Computed values

PBE+D3(BJ) run on monoclinic ordered In0.4Ga0.2Al0.4P [Cm] finished: orientationally averaged effective hole mass (harmonic average) = 0.267 m_0
PBE run on rhombohedral InCdScO4 [R3m] finished: calculated largest E_g near the Fermi energy = 1.324 eV, calculated HOMO-LUMO energy gap ΔE_HL = 1.324 eV